rev-vdW-DF2 gives N2H4(ads) → NH2NH(ads) + H(ads) on Mo(110) at a Cl precoverage of 8.9 nm⁻² (1.12 nm² cell) (remark: this method missed its lab check on clean surfaces' barriers; the barrier may be too high, as the path starts above the reactants' lowest state; the layer rearranges into a higher form than its reference, and a lower one may exist) an ETS relative to the gas-phase reactant of 0.55 eV and a coverage-induced shift of the transition-state energy from its clean-surface value, both relative to the gas phase of 1.70 eV.
RPBE//rev-vdW-DF2 gives the reaction SiH2I2* → SiH2I* + I* on Si-terminated C49-TiSi2(021) (axes a < c < b) (remark: it probably has a faster way to split; the saddle is mainly another motion than the bond's breaking; further bonds break past the saddle) an ETS relative to the gas-phase reactant of 0.50 eV.
rev-vdW-DF2 gives SiH3SiH2* + SiH3* formation from Si3H8* on the (210) plane of TiSi with a terminating Si layer (unit cell edges b < c < a) (remark: this method missed its lab check; it probably has a faster way to split) an ETS relative to the gas-phase reactant of -2.22 eV.
RPBE//rev-vdW-DF2 gives SiH3OC(CF3)(CHC(CF3)(O))_ad → hfac_ad + SiH3_ad at the rhodium (111) surface (hfac: hexafluoroacetylacetonate) (remark: it probably has a faster way to split; only an estimate, as no saddle converged; a reactant or product has no intact minimum) an ETS relative to the gas-phase reactant of 0.46 eV.
RPBE//rev-vdW-DF2 predicts that the decomposition of adsorbed Al(CH3CH(CH2)CH3)I2 to adsorbed AlI2 and CH3CH(CH2)CH3 on aluminum-terminated Al3Ti(110) has an ETS relative to the gas-phase reactant of -0.39 eV.
optB88-vdW//rev-vdW-DF2 gives the reaction Cu(acac)2* → Cu(acac)* + acac* on Al-terminated θ-CuAl2(001) precovered with 5.5 C2H5 per nm² (1.83 nm² cell, acac: acetylacetonate) (remark: the same calculation in rev-vdW-DF2 missed its lab check on clean surfaces' barriers; the surface itself rearranges; the layer rearranges into a higher form than its reference, and a lower one may exist; getting through the layer probably has a higher barrier; the top lies below the separated reactants or products) an ETS relative to the gas-phase reactant of -1.18 eV.
RPBE//rev-vdW-DF2 gives the reaction NH3* → NH2* + H* on Ru(0001) precovered with 2.0 tmm per nm² (1.02 nm² cell, tmm: trimethylenemethane) (remark: any barrier to entering the layer is left out) an ETS relative to the gas-phase reactant of 0.95 eV.
RPBE//rev-vdW-DF2 predicts that the reaction Ir(CH2CHCHCH2)(Cp)* → Ir(Cp)* + CH2CHCHCH2* on Ir(111) (remark: only an estimate, as no saddle converged) has an ETS relative to the gas-phase reactant of 1.44 eV.
r²SCAN+rVV10//rev-vdW-DF2 gives the surface reaction Si2H6_ads → SiH3SiH2_ads + H_ads on tetragonal MoSi2(110) terminated by both Mo and Si atoms (remark: the same calculation in rev-vdW-DF2 missed its lab check; it probably has a faster way to split) an ETS relative to the gas-phase reactant of -1.39 eV.
RPBE//rev-vdW-DF2 gives the dissociation of SiCl3OC(CH3)(CHC(CH3)(O))* into acac* and SiCl3* on Si-terminated CoSi2(111) (acac: acetylacetonate) (remark: DFT didn't follow the whole path) an ETS relative to the gas-phase reactant of 2.15 eV.
rev-vdW-DF2 gives the elementary step *Al(CH3CH(CH2)CH3)2Cl → *Al(CH3CH(CH2)CH3)Cl + *CH3CH(CH2)CH3 over the Al–Ir-terminated IrAl (110) facet (remark: this method missed its lab check) an ETS relative to the gas-phase reactant of -1.67 eV.
RPBE//rev-vdW-DF2 predicts that the reaction Al(Me-amd)(CH3)2* → Al(Me-amd)(CH3)* + CH3* on Al/Ni-terminated NiAl(110) (Me-amd: N,N'-dimethylacetamidinate) has an ETS relative to the gas-phase reactant of 0.61 eV.
RPBE//rev-vdW-DF2 predicts that dissociation of adsorbed SiCl3F into SiCl3* and F* on Si-terminated NbSi2(10-12) (remark: the saddle is mainly another motion than the bond's breaking) has an ETS relative to the gas-phase reactant of 1.07 eV.
optB88-vdW//rev-vdW-DF2 predicts that the elementary step Ta(CH3)3Cl2* + * → Ta(CH3)2Cl2* + CH3* on Al-terminated Al3Ta(110) (remark: the same calculation in rev-vdW-DF2 missed its lab check; DFT didn't follow the whole path) has an ETS relative to the gas-phase reactant of -0.28 eV.
rev-vdW-DF2 gives the elementary step Al(CH2CHCH2)I2* → AlI2* + CH2CHCH2* on CoAl(110) with mixed Al/Co termination (remark: this method missed its lab check; only an estimate, as no saddle converged) an ETS relative to the gas-phase reactant of -2.97 eV.
RPBE//rev-vdW-DF2 gives the reaction SiCl3I* → SiCl2I* + Cl* on Si-terminated IrSi(011) (axes b < a < c) (remark: further bonds break past the saddle) an ETS relative to the gas-phase reactant of 1.24 eV.
RPBE//rev-vdW-DF2 gives SiF3CH3(ads) → SiF2CH3(ads) + F(ads) on Si-terminated tetragonal WSi2(112) an ETS relative to the gas-phase reactant of 1.41 eV.
r²SCAN+rVV10//rev-vdW-DF2 gives the dissociation of adsorbed AlH(CH3)2 into adsorbed Al(CH3)2 and H on the Al/Rh-terminated RhAl(110) surface (remark: the same calculation in rev-vdW-DF2 missed its lab check) an ETS relative to the gas-phase reactant of -2.67 eV.
optB88-vdW//rev-vdW-DF2 gives the reaction Ni(acac)2* → Ni(acac)* + acac* on Ni/Si-terminated NiSi(111) (acac: acetylacetonate) (remark: the same calculation in rev-vdW-DF2 missed its lab check; DFT didn't follow the whole path) an ETS relative to the gas-phase reactant of -2.58 eV.